Computed values

When CoNiPd10 (I4/mmm, no. 139) is calculated with GGA-PBEsol, the magnetic moment is 0.46 μB per atom.
We ran r2SCAN+SOC on CdCo2NNi (P4/mmm, no. 123) and found that its magnetic moment is 0.62 μB per atom.
We ran r2SCAN+rVV10 on NiPd2Ta (P4/mmm, no. 123) (-2.4% biaxial strain in the (001) plane) and found that its magnetic moment is 0.19 μB per atom.
We ran optB88-vdW on Cr3WSb8 (P422) (-3.6% biaxial strain in the (110) plane, other dimensions held) and found that its magnetic moment is 0.60 μB per atom.